According to GGA-PBE, 1T-TaS$_2$ has a density of states within about 0.2 eV of the Fermi energy of 0.466 states/eV per atom and an average Fermi velocity of 5.592 10⁵ m/s.